Al1 Cr2 O6 Sb1 (R3, rhombohedral) | HSE06 | elastic tensor component C44: 100.5 GPa | max. atomic spin moment ms: 2.623 μB | ν (Hill average): 0.310 | vL (polycrystal): 7.604 km/s | isotropic aggregate VS: 3.990 km/s | ΘD (elastic): 607.4 K
In1 Ru1 Sc1 Ta1 (P4mm, tetragonal) | PET-MAD-S 1.6 (machine-learned potential) | elastic tensor component C44: 49.28 GPa | ν (Hill average): 0.280 | vL (polycrystal): 4.285 km/s | isotropic aggregate VS: 2.370 km/s | ΘD (elastic): 295.8 K
stannite-type Cu2MnGeSe4 | r²SCAN | elastic tensor component C44: 33.11 GPa | max. atomic spin moment ms: 4.406 μB | ν (Hill average): 0.334 | vL (polycrystal): 4.286 km/s | isotropic aggregate VS: 2.142 km/s | ΘD (elastic): 254.1 K
Nb4TiC4 (I4/m) | MACE-MPA-0 (machine-learned potential) | elastic tensor component C44: 120.3 GPa | ν (Hill average): 0.263 | vL (polycrystal): 7.860 km/s | isotropic aggregate VS: 4.460 km/s | ΘD (elastic): 640.1 K
Ag1 Co6 Ni1 (P4/mmm, tetragonal) | MACE-MPA-0 (machine-learned potential) | elastic tensor component C44: 110.7 GPa | ν (Hill average): 0.297 | vL (polycrystal): 5.619 km/s | isotropic aggregate VS: 3.020 km/s | ΘD (elastic): 440.4 K
Al4 Ca5 Sn1 (P4/mmm, tetragonal) | MACE-MPA-0 (machine-learned potential) | elastic tensor component C44: 40.91 GPa | ν (Hill average): 0.204 | vL (polycrystal): 5.147 km/s | isotropic aggregate VS: 3.139 km/s | ΘD (elastic): 348.9 K
Al4 Ca2 Ga3 Ni1 (P-4m2, tetragonal) | PET-OMat-S (machine-learned potential) (remark: doubtful: the cell is unstable against strain in DFT) | elastic tensor component C44: 2.81 GPa | ν (Hill average): 0.403
Fe1 Ni4 Pd4 (I4/mmm, tetragonal) | EAM (force field) | elastic tensor component C44: 78.08 GPa | ν (Hill average): 0.363 | vL (polycrystal): 4.648 km/s | isotropic aggregate VS: 2.158 km/s | ΘD (elastic): 308.2 K
Cr4 Hf1 Se8 (P-3m1, trigonal) | SevenNet-l3i5 (machine-learned potential) | elastic tensor component C44: 30.63 GPa | ν (Hill average): 0.260 | vL (polycrystal): 3.853 km/s | isotropic aggregate VS: 2.195 km/s | ΘD (elastic): 262.1 K
Ag1 Co1 Ti4 (P4/mmm, tetragonal) | MACE-MPA-0 (machine-learned potential) | elastic tensor component C44: 73.13 GPa | ν (Hill average): 0.335 | vL (polycrystal): 5.825 km/s | isotropic aggregate VS: 2.900 km/s | ΘD (elastic): 385.8 K
C1 Si1 (P3m1, trigonal) | GFN1-xTB (tight binding) | elastic tensor component C44: 103.5 GPa | ν (Hill average): 0.238 | vL (polycrystal): 11.31 km/s | isotropic aggregate VS: 6.626 km/s | ΘD (elastic): 969.4 K; vs measured: C1 Si1 (adamantine): Debye temperature = 1185 K (single crystal); C1 Si1 (phase not stated): longitudinal speed of sound = 13.06 km/s, transverse speed of sound = 7.6 km/s (macroscopically isotropic); C1 Si1 (α (mainly 6H), P63mc): Poisson's ratio = 0.16 (ceramic, pressureless sintered with B, residual graphite, density 3.163 g/cm3, ultrasonic wave speeds)
Nb3 Ru5 Ti2 (P4/mmm, tetragonal) | PET-MAD-S 1.6 (machine-learned potential) | elastic tensor component C44: 67.23 GPa | ν (Hill average): 0.328 | vL (polycrystal): 5.341 km/s | isotropic aggregate VS: 2.705 km/s | ΘD (elastic): 362.4 K